Computed values

Crystal, Space group, Theory, Result
orthorhombic intermetallic Ag₅ZnAl, Cmcm, r²SCAN, absolute value of the nuclear quadrupole coupling constant of aluminum 9.17 MHz; highest NQR transition frequency for Al 2.70 MHz
orthorhombic rubidium cobalt sulfide Rb₂Co₃S₄, Ibam, r²SCAN, absolute value of the nuclear quadrupole coupling constant of sulfur 5.33 MHz; highest NQR transition frequency for S 2.70 MHz
tetragonal intermetallic BaAuIn₂Al, I4mm, r²SCAN, absolute value of the nuclear quadrupole coupling constant of indium 165 MHz; highest NQR transition frequency for In 27.4 MHz; zz component of the Al electric-field-gradient tensor in its principal axis system -1.10 ×10²¹ V/m²; Al quadrupolar asymmetry parameter η_Q 0.00; absolute value of the nuclear quadrupole coupling constant of aluminum 3.89 MHz; highest NQR transition frequency for Al 1.17 MHz
monoclinic ordered ScHf₀.₅Ti₁.₅N₃, C2/m, r²SCAN, absolute value of the nuclear quadrupole coupling constant of hafnium 70.0 MHz; highest NQR transition frequency for Hf 14.6 MHz
tetragonal intermetallic MgZr₂, I4/mmm, r²SCAN, absolute value of the nuclear quadrupole coupling constant of zirconium 8.64 MHz; highest NQR transition frequency for Zr 2.59 MHz
tetragonal beryllium zinc tin arsenide BeZnSn₂As₄, I4̄2m, r²SCAN, absolute value of the nuclear quadrupole coupling constant of arsenic 133 MHz; highest NQR transition frequency for As 69.3 MHz
orthorhombic intermetallic CaCuZn, Imm2, r²SCAN, absolute value of the nuclear quadrupole coupling constant of zinc 5.21 MHz; highest NQR transition frequency for Zn 1.54 MHz
rhombohedral KTl₂SbCl₆, R3, r2SCAN+rVV10, absolute value of the nuclear quadrupole coupling constant of antimony 30.8 MHz; highest NQR transition frequency for Sb 9.23 MHz
orthorhombic SrScPO, Pmc2₁, r²SCAN, absolute value of the nuclear quadrupole coupling constant of oxygen 0.510 MHz; highest NQR transition frequency for O 0.144 MHz
orthorhombic intermetallic Sc₂HfPd₅, Pbam, r²SCAN, absolute value of the nuclear quadrupole coupling constant of hafnium 1361 MHz; highest NQR transition frequency for Hf 279 MHz
Ni5ZnGa2, I4/mmm, r²SCAN, absolute value of the nuclear quadrupole coupling constant of gallium 5.73 MHz; highest NQR transition frequency for Ga 2.86 MHz
CuGaZrS3, Cmcm, r²SCAN, absolute value of the nuclear quadrupole coupling constant of gallium 7.96 MHz; highest NQR transition frequency for Ga 4.04 MHz; zz component of the Zr electric-field-gradient tensor in its principal axis system 3.91 ×10²¹ V/m²; Zr quadrupolar asymmetry parameter η_Q 0.16; absolute value of the nuclear quadrupole coupling constant of zirconium 16.6 MHz; highest NQR transition frequency for Zr 4.96 MHz
monoclinic BaNi(PO₄)₂, C2/m, r2SCAN+U, absolute value of the nuclear quadrupole coupling constant of nickel 4.17 MHz; highest NQR transition frequency for Ni 2.20 MHz; zz component of the P electric-field-gradient tensor in its principal axis system -2.16 ×10²¹ V/m²; P quadrupolar asymmetry parameter η_Q 0.28
trigonal rubidium calcium lanthanum bromide RbCaLaBr₆, P3̄1c, r2SCAN+rVV10, absolute value of the nuclear quadrupole coupling constant of calcium 0.115 MHz; highest NQR transition frequency for Ca 0.025 MHz; zz component of the La electric-field-gradient tensor in its principal axis system 0.83 ×10²¹ V/m²; La quadrupolar asymmetry parameter η_Q 0.00; absolute value of the nuclear quadrupole coupling constant of lanthanum 4.11 MHz; highest NQR transition frequency for La 0.881 MHz
tetragonal intermetallic LiSc₃Ru₂, P4/mmm, r²SCAN, absolute value of the nuclear quadrupole coupling constant of ruthenium 51.0 MHz; highest NQR transition frequency for Ru 15.3 MHz
orthorhombic barium strontium copper germanide BaSrCuGe₃, Fmmm, r²SCAN, absolute value of the nuclear quadrupole coupling constant of strontium 4.12 MHz; highest NQR transition frequency for Sr 0.686 MHz; zz component of the Cu electric-field-gradient tensor in its principal axis system 5.24 ×10²¹ V/m²; Cu quadrupolar asymmetry parameter η_Q 0.00; absolute value of the nuclear quadrupole coupling constant of copper 27.9 MHz; highest NQR transition frequency for Cu 13.9 MHz
orthorhombic bismuth chromium oxide BiCrO₄, Fddd, r2SCAN+U, absolute value of the nuclear quadrupole coupling constant of chromium 33.3 MHz; highest NQR transition frequency for Cr 17.6 MHz; zz component of the O electric-field-gradient tensor in its principal axis system -4.34 ×10²¹ V/m²; O quadrupolar asymmetry parameter η_Q 0.94; absolute value of the nuclear quadrupole coupling constant of oxygen 2.68 MHz; highest NQR transition frequency for O 0.717 MHz
tetragonal strontium cobalt palladium nitride Sr₂CoPdN, P4/mmm, r²SCAN, absolute value of the nuclear quadrupole coupling constant of cobalt 0.621 MHz; highest NQR transition frequency for Co 0.126 MHz; zz component of the N electric-field-gradient tensor in its principal axis system -2.30 ×10²¹ V/m²; N quadrupolar asymmetry parameter η_Q 0.01; absolute value of the nuclear quadrupole coupling constant of nitrogen 1.14 MHz; highest NQR transition frequency for N 0.856 MHz
rhombohedral intermetallic CaLa₂Rh, R3̄m, r²SCAN, absolute value of the nuclear quadrupole coupling constant of lanthanum 1.94 MHz; highest NQR transition frequency for La 0.416 MHz; zz component of the Rh electric-field-gradient tensor in its principal axis system -1.49 ×10²¹ V/m²; Rh quadrupolar asymmetry parameter η_Q 0.00
triclinic C₁₅H₁₉AuClN₃O, P1̄, r2SCAN+rVV10, absolute value of the nuclear quadrupole coupling constant of chlorine 30.2 MHz; highest NQR transition frequency for Cl 15.1 MHz
Cu2ZrSe2S, C2/m, r²SCAN, absolute value of the nuclear quadrupole coupling constant of sulfur 8.27 MHz; highest NQR transition frequency for S 4.37 MHz
HfZrCoCu, Amm2, r²SCAN, absolute value of the nuclear quadrupole coupling constant of zirconium 18.5 MHz; highest NQR transition frequency for Zr 5.37 MHz; zz component of the Co electric-field-gradient tensor in its principal axis system 4.87 ×10²¹ V/m²; Co quadrupolar asymmetry parameter η_Q 0.13; absolute value of the nuclear quadrupole coupling constant of cobalt 49.4 MHz; highest NQR transition frequency for Co 10.6 MHz
monoclinic calcium thorium hafnium phosphide Ca₃Th₂HfP₆, C2/m, r²SCAN, absolute value of the nuclear quadrupole coupling constant of hafnium 75.8 MHz; highest NQR transition frequency for Hf 15.8 MHz
tetragonal strontium nickel platinum silicide Sr₂NiPt₃Si₄, P4̄m2, r²SCAN, absolute value of the nuclear quadrupole coupling constant of nickel 1.61 MHz; highest NQR transition frequency for Ni 0.803 MHz